Computed values

## diamond cubic Si (space group Fd$\bar{3}$m, no. 227), substitutional aluminum dopant adjacent to a substitutional gold dopant, total magnetic moment 1 μB for q = +1 and 2 μB for q = 0
HSE06 hybrid DFT results
remark: the spin is unsure; such values missed their lab check
relaxation energy (charge +1, from the geometry of charge 0): 0.06 eV
Huang Rhys factor (charge +1, from the geometry of charge 0): 4.4
effective phonon energy (charge +1, along the +1/0 configuration coordinate): 15 meV
relaxation energy (charge 0, from the geometry of charge +1): 0.08 eV
Huang Rhys factor (charge 0, from the geometry of charge +1): 5.4
effective phonon energy (charge 0, along the +1/0 configuration coordinate): 15 meV

## transition state of the gas-phase abstraction Pt(acac)2 + H → Pt(CH3C(O)CHC(CH2)O)(acac) + H2, doublet path; acac: acetylacetonate
ωB97X-D3(BJ) results
C-H distance (breaking bond): 1.32 Å
C-H Mayer bond order (breaking bond): 0.51
H-H distance (forming bond): 0.97 Å
H-H Mayer bond order (forming bond): 0.48

## NiSi (space group Pnma, no. 62), substitutional copper on the nickel site
GGA-PBEsol results
remark: not checked against measurements
formation energy relative to that of Cu's most stable site (extreme Ni-rich limit, where a native defect costs no energy): 1.55 eV
formation energy relative to that of Cu's most stable site (extreme Si-rich limit, where a native defect costs no energy): 0.00 eV
formation energy relative to that of Cu's most stable site (chemical potentials midway between their two extremes): 0.00 eV

## [Fe(C$_3$H$_3$O$_4$)(H$_2$O)$_5$]²⁺ in aqueous solution, octahedral, sextet, ligand bound by 1 carboxyl O, protonated at carboxyl O; ligand, in any protonation state: malonate
ωB97M-V/SMD//B3LYP-D4 with no outer waters results
Wiberg bond order from Fe to the ligand's carboxyl O: 0.45
lowest Wiberg bond order from Fe to water: 0.22
highest Wiberg bond order from Fe to water: 0.26

## amorphous Ga2O3, O atom (bonded to 3 Ga; 2.32 Å from the defect) at an O vacancy holding one H (charge +1; as H on metal; the missing O was bonded to 3 Ga; nearest metals Ga at 1.7 Å, Ga at 1.8 Å, Ga at 2.4 Å, Ga at 3.0 Å and Ga at 3.1 Å)
LAK on r2SCAN geometries results
remark: such values missed their lab check; a learned potential made the glass; includes a lasting rearrangement of the glass
quadrupole coupling C_Q of ¹⁷O: 3.98 MHz

## Al$_{0.67}$Sc$_{0.33}$N in the NaCl (B1) structure containing 2.08% indium on the metal sites, fully relaxed, single Al$_{31}$Sc$_{16}$InN$_{48}$ SQS
DFT-LDA results
remark: the same calculation in HSE06 missed its lab check
calculated band gap (counting any defect levels): 1.3 eV

## one Pt atom on free-standing pristine monolayer InSe, at the transition state for passing through
r2SCAN+rVV10 results
distance from the sheet's mid-plane: 1.44 Å
Bader charge of Pt: -0.52 e
Hirshfeld moment of Pt: 0.00 μB
net spin moment: 0 μB
shortest Pt-In distance: 2.55 Å
shortest Pt-Se distance: 2.56 Å

## clean monoclinic HfO$_2$(001) surface, surface Hf atom (bonded to 4 O, and to N of the adsorbate; 0.8 Å below the adsorbate-free surface's top heavy atom) beside intact adsorbed pyridine, adsorbate coverage of 0.95 per nm²
PBEsol ΔSCF on r2SCAN+rVV10 geometries results
remark: its lab check passed, but had no case like this; the surface is metastable, as it has a lower form; a bond of the surface opens; less sure for a transition metal in a compound
core-level Hf 4f7/2 binding-energy shift (relative to the substrate's own line): 0.10 eV

## low-density a-InGaZnO$_4$ model with ρ = 4.75 g·cm⁻³, In atom (bonded to 5 O at 2.05 to 2.51 Å), non-defective cell, melt-quench realization 1
r2SCAN with semicore states results
remark: such values missed their lab check, which had only other elements; a learned potential made the glass; the sign means little, as η is near 1
quadrupole coupling C_Q of ¹¹⁵In: -144 MHz

## gas-phase dissociative ionization e⁻ + AlF3(OMe2) → AlF3⁺ + Me2O + 2 e⁻
ωB97M-V//ωB97X-D3(BJ) results
remark: not checked against measurements; unsure, as CCSD(T) disagrees
thermochemical threshold energy at 0 K: 15.68 eV

## tetragonal BaTiO3 (space group P4mm), Ru on Ba's site
DD-RSH-CAM results
remark: the perfect host is probably unstable at 0 K; a charge may not be stable; a further charge may be stable
lowest stable charge: -2 e

## Pt (space group Fm-3m), free-standing 1.26 nm diameter [110] nanowire, 23 atoms per repeat, 300 K, current along the wire
GGA-PBEsol results
remark: not checked against measurements
ballistic conductance (Fermi level shifted by -0.2 eV): 21.0 G₀
ballistic conductance (Fermi level shifted by -0.1 eV): 23.5 G₀
ballistic conductance (Fermi level shifted by +0.1 eV): 21.7 G₀
ballistic conductance (Fermi level shifted by +0.2 eV): 21.8 G₀

## gaseous NbBr5, name: niobium pentabromide
PBE0-D3(BJ)//ωB97X-D3(BJ) results
remark: not checked against measurements
vertical ionization energy: 9.71 eV
adiabatic ionization energy (the cation is rearranged): 9.07 eV
vertical electron affinity: 3.03 eV
adiabatic electron affinity: 3.30 eV
anion vertical detachment energy: 3.40 eV

## gas-phase dissociative ionization e⁻ + InMe(SH) → In(SH) + CH3⁺ + 2 e⁻
r2SCAN-D4//ωB97X-D3(BJ) results
remark: not checked against measurements
thermochemical threshold energy at 0 K: 10.96 eV

## 3C-SiC, interstitial calcium (Ca$_\text{i}$) diffusion, path: the lowest for long-range travel, charge +2
r2SCAN meta-GGA results
remark: not checked against measurements
migration barrier: 1.59 eV

## polar orthorhombic Hf$_{0.5}$Zr$_{0.5}$O$_2$ (space group 29) with cation-site Sr at 3.12% and compensating O vacancies on 1.56% of the O sublattice, Zr$_{16}$Hf$_{15}$SrO$_{63}$ SQS (one configuration), (111) film, in-plane strain -2% biaxial, single domain, long axis labelled 1, polarization axis labelled 3 with its sense taken from the fluorite parent
DFT-LDA results
remark: not checked against measurements
piezoelectric constant e33: -2.31 C/m²
piezoelectric constant e31: -0.92 C/m²
piezoelectric constant e32: -1.90 C/m²
piezoelectric constant e15: -0.08 C/m²
piezoelectric constant e24: 0.71 C/m²

## reaction SiN(CH3)2* → N(CH3)2* + Si* on Si-terminated C54-TiSi2(111)
r2SCAN+rVV10//rev-vdW-DF2 results
remark: the same calculation in rev-vdW-DF2 missed its lab check; the surface itself rearranges
activation barrier from the adsorbed reactant: 0.45 eV

## an O vacancy near the interface of SiO2 on 4H-SiC(11-20), 0.0 Å into the amorphous SiO2 from interface 1, total charge 0, reaction: Si-Si + H2O → Si-OH + H-Si
r2SCAN+rVV10 + transition-state theory with a kT/h prefactor results
remark: one path at one site in one model; an end point may not be fully relaxed; may include a change elsewhere in the stack; not checked against measurements
log10 of the zero-point-corrected forward rate per second (at 125 °C): -1.5
log10 of the zero-point-corrected forward rate per second (at 400 °C): 4.6
log10 of the zero-point-corrected reverse rate per second (at 125 °C): -6.9
log10 of the zero-point-corrected reverse rate per second (at 400 °C): 1.4

## gaseous NH2OH, name: hydroxylamine
ωB97M-V//ωB97X-D3(BJ) results
remark: the ion is at best metastable
O 2p share of the extra electron's orbital in the fragmented anion: 85 %
N 2p share of the extra electron's orbital in the fragmented anion: 12 %
root-mean-square radius of the extra electron's orbital in the fragmented anion: 1.4 Å

## wurtzite BeO (space group P63mc), vacancy on Be's site, charge -2, no free-carrier scattering, 1e20 defects/cm³, averaged over directions
HSE06 (partly with r2SCAN force constants) + T-matrix and Boltzmann transport results
remark: the same calculation in r2SCAN missed its lab check on dopants that give free carriers; the defect's scattering is probably a little low; a lower structure may have been missed; this charge state may not be the stable one
lattice thermal conductivity at 200 K: 298 W/(m K)
lattice thermal conductivity at 400 K: 150 W/(m K)
lattice thermal conductivity at 600 K: 106 W/(m K)

## electron-induced heterolytic dissociation B(CF$_3$)$_2$ → B(CF$_3$)⁻ + CF$_3$⁺ in the gas phase
PBE0-D3(BJ)//ωB97X-D3(BJ) results
remark: not checked against measurements
thermochemical threshold energy at 0 K: 11.33 eV

## the gas-phase reaction HfCl3(NCO) → HfCl3 + NCO
a collision-limit estimate on ωB97M(2)//PBE0-D3(BJ) results
remark: not checked against measurements
log10 of an upper bound on the high-pressure rate constant in s⁻¹ (200 °C): -39.1
log10 of an upper bound on the high-pressure rate constant in s⁻¹ (300 °C): -29.1
log10 of an upper bound on the high-pressure rate constant in s⁻¹ (400 °C): -22.0

## SiFI3 adsorbed on Si-terminated TaSi2(10-12)
optB88-vdW//rev-vdW-DF2 results
remark: the same calculation in rev-vdW-DF2 missed its lab check on binding energies
harmonic free energy of adsorption at 10 Pa (200 °C): 0.58 eV
harmonic free energy of adsorption at 10 Pa (300 °C): 0.85 eV
harmonic free energy of adsorption at 10 Pa (400 °C): 1.11 eV

## bare W(100), one impact of a neutral 25 eV He atom, incident along the normal, on a line that passes 0.70 Å from W at the top and 1.57 Å from W 1.5 Å below the top, slab at 0 K, depths below the host's highest atom, negative above it
r2SCAN molecular dynamics results
remark: one trajectory, not a mean
kinetic energy of the projectile (at 0.4 fs): 24.97 eV
kinetic energy of the projectile (at 2.2 fs): 24.90 eV
kinetic energy of the projectile (at 4.1 fs): 24.74 eV
kinetic energy of the projectile (at 6 fs): 23.69 eV
kinetic energy of the projectile (at 8.1 fs): 12.29 eV
kinetic energy of the projectile (at 8.6 fs): 9.94 eV

## isolated neutral Ga–Nb atom pair, b = 0 trajectory on the lowest electronic state found, as a function of relative translational energy
scalar-relativistic MP2 results
remark: not checked against measurements
distance of closest approach (at 30 eV): 1.353 Å
distance of closest approach (at 100 eV): 1.076 Å
distance of closest approach (at 300 eV): 0.832 Å
distance of closest approach (at 1000 eV): 0.612 Å

## OH-terminated α-cristobalite SiO$_2$(101) with 4.9 single Si-OH groups per nm², band of the O-H stretch of OH bonded to Si (2 modes per cell) at the reacting site before the step O-H* + RuCp2 → O-Ru(C5H5)* + CpH, in-plane cell area of 1.6 nm²
GGA-PBEsol results
mean length of the stretching bonds: 0.979 Å

## RhAl (space group Pm-3m), randomly placed Ru atoms on Rh sites, 2.8 per 100 lattice sites, or 6% of the Rh sites, atoms at rest, averaged over directions
LDA + Kubo-Greenwood on PBEsol geometries results
remark: not checked against measurements; the extrapolation to zero broadening is over 20% unsure; may be somewhat high, as the method gives the perfect crystal a resistivity too
residual resistivity: 4.1 μΩ cm
residual resistivity per defect concentration: 1.4 μΩ cm per % of sites

## t-HfO$_2$ (space group P42/nmc) with uncompensated vacancies on 3.12% of the O sublattice, constrained to polar-phase (001) (ε$_{biaxial}$ = 0%), own most stable orientation, Hf$_{32}$O$_{62}$ per cell
GGA-PBEsol results
remark: not checked against measurements; the tetragonal cell is distorted, and is tetragonal only on average
mean optical permittivity: 5.63

## bare Ru(0001), reaction [C6H15O3Si]* + Hf(OtBu)4 → OtBu* + [C6H15O3Si]Hf(OtBu)3* (Hf(OtBu)4 = tetrakis(tert-butoxo)hafnium) at a full inhibitor layer of trimethoxy(propyl)silane (bound by Si(nPr)(OMe)3 → SiC6H15O3* + ½ H2; 1.9 per nm²), less one molecule per cell,, 1.57 nm² cell, gas at 10 Pa
transition-state theory on rev-vdW-DF2//r2SCAN+rVV10 results
remark: not checked against measurements; an unconfirmed saddle; with estimated vibrations
log10 of the rate constant of the reaction from the adsorbed state in s⁻¹ (250 °C): -9.2

## bare Mo(110), reaction SiMe2(C2H4CF3)(NMe2) → C7H15F3NSi* + H* (by C-H scission; SiMe2(C2H4CF3)(NMe2) = (dimethylamino)dimethyl(3,3,3-trifluoropropyl)silane), 1.12 nm² cell
rev-vdW-DF2//r2SCAN+rVV10 results
remark: not checked against measurements
reaction energy (from the separated reactants to the adsorbed products): -2.00 eV

## reaction Al(CH3)3* → Al(CH3)2* + CH3* on Al-terminated RuAl(100) precovered with 1.9 tmm per nm², 1.07 nm² cell, tmm: trimethylenemethane
harmonic transition-state theory on r2SCAN+rVV10//rev-vdW-DF2 results
remark: the same calculation in rev-vdW-DF2 missed its lab check on clean surfaces' barriers; may be too fast, as any rise to the separated fragments isn't counted
log10 of the forward rate constant in s⁻¹ (200 °C): -0.1
log10 of the forward rate constant in s⁻¹ (300 °C): 2.1
log10 of the forward rate constant in s⁻¹ (400 °C): 3.7
log10 of the reaction probability per collision from the gas (300 °C, if the layer doesn't block it): -2.2

## OSG network (SiCOH) of composition Si$_{32}$C$_{16}$O$_{48}$H$_{32}$ whose bridging units are 25% CH$_2$, reaction Si-O + H2 → Si-H + H-O of one molecule with one Si-O bond, at a typical Si–O–Si linkage of 128°, breaking bond 1.63 Å, target Si bonded to 4 O, leaving O to 2 Si
transition-state theory on r2SCAN+rVV10 results
remark: not checked against measurements; the glass is a bond-switching model; no tunnelling or back reaction
log10 of the prefactor in s⁻¹ (including the zero-point term, 900 °C): 8.7